Simulation summary

| crystal | symmetry | case | theory | remark | result |
|---|---|---|---|---|---|
| hexagonal Pd2Si (dipalladium silicide) | P-62m | isolated [2-1-10] nanowire with a diameter of 0.96 nm, made, 33 atoms per repeat, as Pd22Si11 | r²SCAN | this method missed its lab check on elements' work functions; partly reconstructed from the ideal cut | Φ 4.60 eV |
| baddeleyite (zirconium(IV) oxide) | - | substitutional Mg on the Zr site paired with substitutional Si on the Zr site, charge -2, atom: Si with 4 O at 1.64 to 1.73 Å and 1 Mg at 2.87 Å, part of the defect | r²SCAN ΔSCF | such values missed their lab check; the frozen core may make Si's shifts 10 to 20% too large | Si 2p XPS chemical shift vs. Si on the Zr site (q = 0) -0.66 eV; initial-state Si 2p binding-energy shift with respect to the Si_Zr defect with charge 0 -0.70 eV; final-state contribution to the Si 2p core-level shift relative to Si on the Zr site in charge state 0 0.04 eV |